According to PET-OMAD-S (machine-learned potential), tetragonal Mg$_{3}$Cu$_{2}$P$_{2}$S (P4/mmm) has an elastic tensor component C$_{11}$ of 145.4 GPa, an elastic tensor component C$_{12}$ of 49.73 GPa, an elastic tensor component C$_{13}$ of 55.56 GPa, an elastic tensor component C$_{33}$ of 130.4 GPa and an elastic tensor component C$_{44}$ of -1.23 GPa. According to PET-OMat-S (machine-learned potential), trigonal Ta$_{3}$GeSn$_{2}$ (P3m1) has an elastic tensor component C$_{11}$ of 125.7 GPa, an elastic tensor component C$_{12}$ of 91.02 GPa, an elastic tensor component C$_{13}$ of 36.64 GPa, an elastic tensor component C$_{33}$ of 47.56 GPa and an elastic tensor component C$_{44}$ of -27.68 GPa. According to MACE-MPA-0 (machine-learned potential), tetragonal ScHf$_{2}$TaO$_{8}$ (I-4) has an elastic tensor component C$_{11}$ of 372.7 GPa, an elastic tensor component C$_{12}$ of 132.2 GPa, an elastic tensor component C$_{13}$ of 76.46 GPa, an elastic tensor component C$_{33}$ of 286.2 GPa and an elastic tensor component C$_{44}$ of 7.76 GPa. According to SevenNet-0 (machine-learned potential), Ni (Im-3m) (remark: doubtful: the cell is unstable against strain in DFT) has an elastic tensor component C$_{11}$ of 143.2 GPa, an elastic tensor component C$_{12}$ of 200.2 GPa and an elastic tensor component C$_{44}$ of 143.5 GPa. At the rigid-ion Morse (force field) level, Mg4GeSnO8 (P3m1) shows an elastic tensor component C$_{11}$ of 114.3 GPa, an elastic tensor component C$_{12}$ of 94.87 GPa, an elastic tensor component C$_{13}$ of 59.98 GPa, an elastic tensor component C$_{33}$ of 271.1 GPa and an elastic tensor component C$_{44}$ of 20.24 GPa. According to EAM (force field), TiPt3Al2 (P-3m1) has an elastic tensor component C$_{11}$ of 171.5 GPa, an elastic tensor component C$_{12}$ of 114.5 GPa, an elastic tensor component C$_{13}$ of 90.82 GPa, an elastic tensor component C$_{33}$ of 200.1 GPa and an elastic tensor component C$_{44}$ of 5.40 GPa. According to SevenNet-l3i5 (machine-learned potential), tetragonal PrFe$_{2}$GaPb (I4mm) (remark: not the ground state) has an elastic tensor component C$_{11}$ of 82.17 GPa, an elastic tensor component C$_{12}$ of 54.55 GPa, an elastic tensor component C$_{13}$ of 60.48 GPa, an elastic tensor component C$_{33}$ of 87.49 GPa and an elastic tensor component C$_{44}$ of -190.1 GPa. According to PET-OMat-S (machine-learned potential), Pd4GeSi (P-6m2) has an elastic tensor component C$_{11}$ of 199.4 GPa, an elastic tensor component C$_{12}$ of 217.9 GPa, an elastic tensor component C$_{13}$ of 120.6 GPa, an elastic tensor component C$_{33}$ of 176.4 GPa and an elastic tensor component C$_{44}$ of 45.10 GPa. At the LDA level, trigonal PbSnCO (P3m1) shows an elastic tensor component C$_{11}$ of 162.6 GPa, an elastic tensor component C$_{12}$ of 51.14 GPa, an elastic tensor component C$_{13}$ of 32.89 GPa, an elastic tensor component C$_{33}$ of 71.53 GPa and an elastic tensor component C$_{44}$ of -51.90 GPa. According to PBE+D3(BJ), tetragonal Cs$_{3}$HI$_{2}$ (P4/mmm) (remark: doubtful: the cell is unstable against strain in DFT) has an elastic tensor component C$_{11}$ of 15.41 GPa, an elastic tensor component C$_{12}$ of 9.70 GPa, an elastic tensor component C$_{13}$ of -0.03 GPa, an elastic tensor component C$_{33}$ of 9.73 GPa and an elastic tensor component C$_{44}$ of -6.28 GPa. At the GGA-PBEsol level, tetragonal InBiSb$_{2}$ (P-4m2) (remark: doubtful: the cell is unstable against strain in DFT) shows an elastic tensor component C$_{11}$ of 39.90 GPa, an elastic tensor component C$_{12}$ of 32.40 GPa, an elastic tensor component C$_{13}$ of 35.64 GPa, an elastic tensor component C$_{33}$ of 47.12 GPa and an elastic tensor component C$_{44}$ of -18.24 GPa. At the MACE-MPA-0 (machine-learned potential) level, cubic AgZn$_{2}$Sn (F-43m) shows an elastic tensor component C$_{11}$ of 33.12 GPa, an elastic tensor component C$_{12}$ of 64.92 GPa and an elastic tensor component C$_{44}$ of -20.05 GPa. According to GGA-PBE, trigonal TiNiAl (P3m1) (remark: doubtful: differences from other cells or methods may come from unequal k-meshes, smearings or other settings) has an elastic tensor component C$_{11}$ of 166.1 GPa, an elastic tensor component C$_{12}$ of 78.63 GPa, an elastic tensor component C$_{13}$ of 93.45 GPa, an elastic tensor component C$_{33}$ of 248.0 GPa and an elastic tensor component C$_{44}$ of 31.07 GPa. According to PET-MAD-S 1.6 (machine-learned potential), rhombohedral PbHgSe$_{2}$ (R-3m) has an elastic tensor component C$_{11}$ of 71.89 GPa, an elastic tensor component C$_{12}$ of 52.27 GPa, an elastic tensor component C$_{13}$ of 41.15 GPa, an elastic tensor component C$_{33}$ of 80.23 GPa and an elastic tensor component C$_{44}$ of 6.13 GPa. At the SevenNet-0 (machine-learned potential) level, AgAu2In (F-43m) shows an elastic tensor component C$_{11}$ of 76.07 GPa, an elastic tensor component C$_{12}$ of 102.3 GPa and an elastic tensor component C$_{44}$ of 12.31 GPa. According to MACE-MPA-0+D3(BJ) (machine-learned potential), tetragonal ZnSn$_{3}$O$_{4}$ (P4mm) has an elastic tensor component C$_{11}$ of 89.78 GPa, an elastic tensor component C$_{12}$ of 69.37 GPa, an elastic tensor component C$_{13}$ of 19.79 GPa, an elastic tensor component C$_{33}$ of 25.20 GPa and an elastic tensor component C$_{44}$ of -14.03 GPa.